| Crystal | Symmetry | Case | Method | Result |
|---|---|---|---|---|
| CdAt2 | R-3m, no. 166 | sheet, 4 layers | LDA | effective mass of electrons 0.12 mₑ |
| Fe3Pt | P63/mmc, no. 194 | - | r2SCAN | computed energy band gap 0.0 eV |
| Y3Pt2Cd4 | C2/m, no. 12 | - | r2SCAN | density of electronic states g(E) within roughly 0.4 eV on either side of the Fermi level 0.427 states/eV per atom |
| Pd3PtIn4 | Im-3m, no. 229 | - | HSE06 | incompressibility 138 GPa |